Computed values

ZrPt in Cmcm, r2SCAN structure, axes a < c < b; r²SCAN (remark: the lattice has imaginary phonons at 295 K in one or more functionals); product ρλ of resistivity and mean free path (constant mean free path, along a) 12.8 ×10⁻¹⁶ Ω m²; product ρλ of resistivity and mean free path (constant mean free path, along b) 22.8 ×10⁻¹⁶ Ω m²; product ρλ of resistivity and mean free path (constant mean free path, along c) 22.1 ×10⁻¹⁶ Ω m²; product ρλ of resistivity and mean free path (constant mean free path, from the conductivity's mean over directions) 17.9 ×10⁻¹⁶ Ω m²
Zr$_2$InC MAX phase, r2SCAN structure; PBEsol; product ρλ of resistivity and mean free path (constant mean free path, along a) 16.2 ×10⁻¹⁶ Ω m²; product ρλ of resistivity and mean free path (constant mean free path, along c) 72.6 ×10⁻¹⁶ Ω m²; product ρλ of resistivity and mean free path (constant mean free path, from the conductivity's mean over directions) 21.8 ×10⁻¹⁶ Ω m²
cubic CsAuCl$_3$, r2SCAN structure; r²SCAN (remark: without dispersion, so weakly bound layers or chains may lie too far apart); product ρλ of resistivity and mean free path (constant mean free path) 30.6 ×10⁻¹⁶ Ω m²
Sc$_4$Ir$_7$Si$_6$ in Im$\bar{3}$m, #229, r2SCAN structure; LAK; product ρλ of resistivity and mean free path (constant mean free path) 24.2 ×10⁻¹⁶ Ω m²
LaNi$_2$Sn$_2$ in P4/nmm, #129, r2SCAN structure; r²SCAN; product ρλ of resistivity and mean free path (constant mean free path, along a) 11.7 ×10⁻¹⁶ Ω m²; product ρλ of resistivity and mean free path (constant mean free path, along c) 17.9 ×10⁻¹⁶ Ω m²; product ρλ of resistivity and mean free path (constant mean free path, from the conductivity's mean over directions) 13.2 ×10⁻¹⁶ Ω m²
Al$_2$Y in Fd$\bar{3}$m, #227; PBEsol (remark: not checked against measurements); product ρλ of resistivity and mean free path (constant mean free path) 16.9 ×10⁻¹⁶ Ω m²
LuIr3B2 in P6/mmm; r²SCAN (remark: not checked against measurements; the phonons aren't converged; the lattice has imaginary phonons at 295 K in one or more functionals); product ρλ of resistivity and mean free path (constant mean free path, along a) 25.1 ×10⁻¹⁶ Ω m²; product ρλ of resistivity and mean free path (constant mean free path, along c) 8.89 ×10⁻¹⁶ Ω m²; product ρλ of resistivity and mean free path (constant mean free path, averaged over directions) 15.6 ×10⁻¹⁶ Ω m²
AlB2-type zirconium diboride in P6/mmm, #191, r2SCAN structure; HSE06; product ρλ of resistivity and mean free path (constant mean free path, along a) 22.0 ×10⁻¹⁶ Ω m²; product ρλ of resistivity and mean free path (constant mean free path, along c) 23.7 ×10⁻¹⁶ Ω m²; product ρλ of resistivity and mean free path (constant mean free path, from the conductivity's mean over directions) 22.5 ×10⁻¹⁶ Ω m²